Simulation summary

* rhombohedral CoNiSi4 (R-3m), point defect Co_Ni^×, 48-atom cell: DFT (PBEsol) mean density of states in a window of roughly ±0.4 eV centred on EF 0.221 states/eV per atom
* rock-salt ScN (Fm-3m), (110) surface, 9.5 Å film: PBE+rVV10L E_vac − E_CBM 3.03 eV
* orthorhombic LiMg (Amm2), under -1.5% of biaxial strain in the (10-10) plane: DFT (PBE) mean density of states in a window of roughly ±0.4 eV centred on EF 0.455 states/eV per atom
* MnPtSb, (110) film, about 11 Å thick, with Re for the outermost Mn: DFT (PBE) vacuum work function 4.71 eV
* monoclinic ordered Ge0.5Sn0.5SiHfN4 (Pm): DFT (PBEsol) alloy formation enthalpy from the Pm parent compounds GeSn3Si2N8 and GeHf3Si2N8 -7.035 meV/atom
* tetragonal AgAu (P4/mmm), (101)-oriented surface, 9.4 Å film: DFT (PBEsol) surface formation energy 1.02 J/m²
* trigonal C5GeSi6 (P31m), point defect Pb_Si (site 3 of 3), 1 in 18: r2SCAN meta-GGA unit-cell edge length a 5.623 Å, c-axis lattice parameter 5.306 Å, ⟨dNN⟩ (dopant site, 3-fold coordination) 2.262 Å, volume change per atom 3.001 %
* trigonal ordered InP0.5Sb0.5 (P3m1), (11-20)-oriented surface, 8.7 Å film: DFT (PBEsol) ionization potential 4.98 eV
* YSc2N3 (P-3m1): vdW-DF mean density of states in a window of roughly ±0.4 eV centred on EF 0.032 states/eV per atom
* Se2Zr, 2D sheet: HSE06 hybrid DFT calculated band gap 1.06 eV
* SnSi2Ge3 (Imm2), (010) surface, 18.0 Å film, hydrogen-capped: HSE06@PBE calculated lowest direct bandgap 1.060 eV
* tetragonal Te8WZr (P422): DFT (PBE) elastic constant C33 75.09 GPa, elastic constant C44 12.27 GPa